Crystal & Symmetry & Method & Phonon-assisted α for ħω just above E_g [per cm] & Phonon-assisted absorption coefficient at E_g + 0.2 eV and 10 K [per cm] \\
\hline
SrAlSnH & P3m1 & perturbation theory for phonon-assisted absorption (PBEsol, moved to HSE06's band edges) & 215.5 & 82.4 \\